{"compound": "3C-SiC", "space_group": "F-43m", "system": "O on C's site, charge +2, no free-carrier scattering, 1e20 defects/cm³", "method": "PBEsol (partly with r2SCAN force constants) + T-matrix and Boltzmann transport", "remark": "the same calculation in r2SCAN missed its lab check on dopants that give free carriers; the defect's scattering is probably a little low; may not be converged in the phonon mesh", "κph at 300 K for a 20 nm phonon-boundary scattering length [W m-1 K-1]": 31.5, "κph at 300 K for a 100 nm phonon-boundary scattering length [W m-1 K-1]": 74.6, "κph at 300 K for a 1000 nm phonon-boundary scattering length [W m-1 K-1]": 143}
{"compound": "wurtzite AlN", "space_group": "P63mc", "system": "vacancy on N's site, charge +3, no free-carrier scattering, 1e20 defects/cm³", "method": "r2SCAN + T-matrix and Boltzmann transport", "remark": "this method missed its lab check on dopants that give free carriers; the defect's scattering is probably a little low; a lower structure may have been missed; this charge state may not be the stable one", "lattice thermal conductivity perpendicular to the c axis at 300 K [W m-1 K-1]": 143, "κph(300 K) along c [W m-1 K-1]": 136}
{"compound": "β-Ga2O3", "space_group": "C2/m", "system": "nitrogen at the oxygen position (NO), three-coordinate oxygen site bonded to two tetrahedral gallium atoms, defect charge -1, scattering by free carriers excluded, orientationally averaged", "method": "HSE06 (partly with r2SCAN force constants) + T-matrix and Boltzmann transport", "remark": "the same calculation in r2SCAN missed its lab check on dopants that give free carriers; the defect's scattering is probably a little low", "κph (T = 300 K, n_def = 1 × 10¹⁷ cm⁻³) [W m-1 K-1]": 16.2, "lattice thermal conductivity κL (300 K, 1e18 defects/cm³) [W m-1 K-1]": 16.2, "lattice heat conductivity for 1 × 10¹⁹ defects per cubic centimeter at 300 K [W m-1 K-1]": 16.2, "lattice thermal conductivity at 300 K for a defect concentration of 1 × 10²⁰ cm⁻³ [W m-1 K-1]": 15.7, "phonon heat conductivity for 1 × 10²¹ defects per cubic centimeter at 300 K [W m-1 K-1]": 13.0}
{"compound": "GaN", "system": "lead at the gallium position (PbGa), +1 charge state, 1 × 10²⁰ defects per cm³, excluding phonon scattering by free carriers", "method": "HSE06 (partly with r2SCAN force constants) + T-matrix and Boltzmann transport", "remark": "the same calculation in r2SCAN missed its lab check on dopants that give free carriers; the defect's scattering is probably a little low; from a small supercell, whose images affect the defect strongly", "lattice thermal conductivity perpendicular to the c axis at 300 K [W m-1 K-1]": 101, "κph(300 K) along c [W m-1 K-1]": 97.9}